{"compound": "GaIn2P3", "space_group": "I-4m2", "method": "r²SCAN", "net magnetic moment μ [μB per atom]": 0.0}
{"compound": "Ir2NiTi", "space_group": "P4/mmm", "method": "r²SCAN", "net magnetic moment μ [μB per atom]": 0.0}
{"compound": "rhombohedral Sn2K2O3", "method": "HSE", "net magnetic moment μ [μB per atom]": 0.0}
{"compound": "ZnGeP2O8", "space_group": "P3221", "method": "r²SCAN+rVV10", "net magnetic moment μ [μB per atom]": 0.0}
{"compound": "CdLi2GeO4", "space_group": "Pmn21", "method": "r²SCANh", "net magnetic moment μ [μB per atom]": 0.0}
{"compound": "MgHgTe2", "space_group": "R3m", "method": "HSE", "net magnetic moment μ [μB per atom]": 0.0}
{"compound": "Sn3MgBa3", "space_group": "C2/m", "method": "r²SCAN", "net magnetic moment μ [μB per atom]": 0.0}
{"compound": "BiSb7Te12", "space_group": "C2/m", "method": "r²SCAN+rVV10", "net magnetic moment μ [μB per atom]": 0.0}
{"compound": "Cu6Fe2SnS8", "space_group": "P-4m2", "method": "r²SCAN", "net magnetic moment μ [μB per atom]": 0.0}
{"compound": "Al4W2Sc", "space_group": "I4/mmm", "method": "GGA-PBEsol", "net magnetic moment μ [μB per atom]": 0.0}
{"compound": "Co15Fe2Y2", "space_group": "R-3m", "method": "r²SCAN", "net magnetic moment μ [μB per atom]": 1.6}
{"compound": "PdNaF3", "space_group": "Pnma", "method": "HSE", "net magnetic moment μ [μB per atom]": 0.0}
{"compound": "Y3As2S", "space_group": "Immm", "method": "r²SCAN+rVV10", "net magnetic moment μ [μB per atom]": 0.0}
{"compound": "FeIr6Ga5", "space_group": "Immm", "method": "r²SCAN", "net magnetic moment μ [μB per atom]": 0.4}
{"compound": "Y5CSe4", "space_group": "I4/m", "method": "rev-vdW-DF2", "net magnetic moment μ [μB per atom]": 0.0}
{"compound": "SnAg2BaS4", "space_group": "I222", "method": "r²SCAN+rVV10", "net magnetic moment μ [μB per atom]": 0.0}
{"compound": "AgAuCl4", "space_group": "C2/c", "method": "optB86b-vdW", "net magnetic moment μ [μB per atom]": 0.0}
{"compound": "InMoO3", "space_group": "P-1", "method": "r²SCAN", "net magnetic moment μ [μB per atom]": 0.0}
{"compound": "Ir6Hf2B", "space_group": "Fm-3m", "method": "r²SCAN", "net magnetic moment μ [μB per atom]": 0.0}
{"compound": "CoNb2O6", "space_group": "P42/mnm", "method": "r²SCAN", "net magnetic moment μ [μB per atom]": 0.0}
{"compound": "TlEr3S", "space_group": "Pnma", "method": "r²SCAN", "remark": "4f moments left out", "net magnetic moment μ [μB per atom]": 0.0}
{"compound": "double perovskite MoNiBa2O6", "method": "r²SCAN+U", "net magnetic moment μ [μB per atom]": 0.0}
{"compound": "jeppeite (potassium hexatitanate)", "method": "r²SCAN", "net magnetic moment μ [μB per atom]": 0.0}
{"compound": "AlAgTeS", "space_group": "Cc", "method": "HSE", "net magnetic moment μ [μB per atom]": 0.0}